Experimentally, GeO2 (phase not stated) has a formation enthalpy of -538 kJ/mol (298 K).
Q: What does PBEsol give for alpha-PbO2-type GeO₂?
A: The ΔH_f is -1.76 eV atom⁻¹.

Task: estimate the r²SCAN result for a Bi substitutional (Bi_Sb) in A7 Sb (1 out of 32).
Answer: substitution energy E_sub 0.02 eV

Q: What does rSCAN give for ordered Hf₀.₅Ti₀.₅N (P6̄m2)?
A: The average DOS within approximately ±0.4 eV of the Fermi level is 0.261 states/eV per atom.

Q: What does PBE give for a neutral Sn vacancy in a sheet of ZrSnTe4 (36-atom cell)?
A: The separation of the outermost nuclei along the surface normal is 4.285 Å, the mean outward NN displacement Δr around the defect is -0.076 Å and the displacement d_max of the most displaced host atom is 1.119 Å.